Cu2Cd0.25Zn0.75GeS4 in #31, random substitutional alloy by HSE06 → calculated E_gap with SO coupling 1.75 eV, calculated band-gap bowing 0.00 eV